Calculated properties

Compound  Space group  Theory  Net magnetic moment [μB per atom]
Mn1 Si1 Y1  P4/nmm  r2SCAN meta-GGA  0.65
Rb2AgNiF6  Fm-3m  r2SCAN meta-GGA  0.10